{"compound": "MnNi₂Zn₄", "space_group": "R3̄m", "method": "DFT (PBEsol)", "lowest optical phonon at the zone centre (negative if imaginary) [cm⁻¹]": 72.77}
{"compound": "LiLu₂TaO₆", "space_group": "P2₁/c", "method": "DFT (PBEsol)", "mean electron effective mass [electron masses]": 1.25}
{"compound": "Cs₃AuI₂", "space_group": "I4/mmm", "method": "hybrid DFT (HSE06)", "lowest optical phonon at the zone centre (negative if imaginary) [cm⁻¹]": 16.83}
{"compound": "ordered InP₀.₂₅As₀.₇₅", "space_group": "P4̄m2", "method": "PET-OMat-S (machine-learned potential)", "formation energy [eV per atom]": -0.23}
{"compound": "Fe₂Co", "space_group": "I4/mmm", "system": "at 4 GPa", "method": "DFT (LDA)", "density of states within about 0.2 eV of the Fermi level [states/eV per atom]": 0.673, "mean Fermi velocity [10⁵ m/s]": 3.938, "spin polarisation near the Fermi level [%]": -42.66, "largest spin moment on one atom [μB]": 2.564}
{"compound": "MoCu₄", "space_group": "I4/mmm", "method": "DFT (r2SCAN)", "density of states within about 0.2 eV of the Fermi level [states/eV per atom]": 0.402, "Drude plasma energy (mean over directions) [eV]": 6.537, "Drude plasma energy (in the basal plane) [eV]": 7.347, "Drude plasma energy (along c) [eV]": 4.497, "resistivity times mean free path, ρλ (mean over directions) [10⁻¹⁶ Ω m²]": 9.219, "resistivity times mean free path, ρλ (in the basal plane) [10⁻¹⁶ Ω m²]": 7.499}
{"compound": "ScGaTe₃", "space_group": "Cmc2₁", "method": "SOGGA11", "mean electron effective mass [electron masses]": 0.37}
{"compound": "Sr₂Zn₂In₂GaSn₃", "space_group": "C2", "method": "rev-vdW-DF2", "remark": "doubtful: it includes the strain energy of another functional's geometry", "formation energy [eV per atom]": -0.34}
{"compound": "beta-Sn", "space_group": "I41/amd", "system": "-0.5% uniaxial strain along [001]", "method": "DFT (r2SCAN)", "density of states within about 0.2 eV of the Fermi level [states/eV per atom]": 0.444, "mean Fermi velocity [10⁵ m/s]": 13.29, "energy relative to the unstrained cell [meV/atom]": 0.187, "uniaxial stress, positive in tension [GPa]": -0.327}
{"compound": "Ti2NbGe2Si4", "space_group": "C222", "method": "hybrid DFT (HSE06)", "volume [Å³ per atom]": 14.6}
{"compound": "ZnHfAs₂", "space_group": "R3̄m", "method": "DFT (r2SCAN)", "density of states within about 0.2 eV of the Fermi level [states/eV per atom]": 0.216, "mean Fermi velocity [10⁵ m/s]": 6.082}
{"compound": "ZrPd2In", "space_group": "Fm-3m", "method": "PET-OMAD-S (machine-learned potential)", "volume [Å³ per atom]": 17.4}
{"compound": "K₂ZnO₂", "space_group": "Ibam", "method": "DFT (PBEsol)", "remark": "without LO-TO splitting", "highest zone-center phonon frequency [cm⁻¹]": 479}
{"compound": "Be₃ZnSeTe₃", "space_group": "Pm", "method": "HSE03", "volume [Å³ per atom]": 22.6}
{"compound": "Na₂In₂OSe₃", "space_group": "C2", "method": "hybrid DFT (HSE06)", "theoretical smallest direct gap [eV]": 2.212, "shear modulus (Hill average) [GPa]": 10.70, "Young's modulus (Hill average) [GPa]": 28.83, "Poisson's ratio (Hill average)": 0.348, "longitudinal speed of sound in a polycrystal [km/s]": 3.294, "transverse speed of sound in a polycrystal [km/s]": 1.591}
{"compound": "Pt₃Sn₂S₂", "space_group": "R3̄m", "method": "DFT (LDA)", "formation energy [eV per atom]": -0.45}
{"compound": "RuAuF₆", "space_group": "R3̄", "method": "WC", "remark": "not the ground state", "largest spin moment on one atom [μB]": 1.896}
{"compound": "PtAu₃", "space_group": "P4/mmm", "method": "DFT (r2SCAN)", "volume [Å³ per atom]": 16.9}
{"compound": "ordered Sn₀.₂₅Ge₁.₇₅C", "space_group": "P3m1", "method": "DFT (PBEsol)", "bulk modulus [GPa]": 110}
{"compound": "ordered Sn₀.₅Ge₀.₅", "space_group": "C2/m", "system": "at 4 GPa", "method": "mBEEF", "density of states within about 0.2 eV of the Fermi level [states/eV per atom]": 0.007}
{"compound": "CaNiGa6", "space_group": "P4/mmm", "method": "MS1", "density of states within about 0.2 eV of the Fermi level [states/eV per atom]": 0.277}
{"compound": "LaPtSn₃", "space_group": "I4mm", "method": "hybrid DFT (HSE06)", "remark": "without LO-TO splitting", "highest zone-center phonon frequency [cm⁻¹]": 198}
{"compound": "InGaY4As6", "space_group": "Cm", "method": "MACE-MPA-0 (machine-learned potential)", "formation energy [eV per atom]": -0.82}
{"compound": "TaNb6In", "space_group": "Pm-3", "method": "hybrid DFT (HSE06)", "remark": "doubtful: it includes the strain energy of another functional's geometry", "formation energy [eV per atom]": -0.08}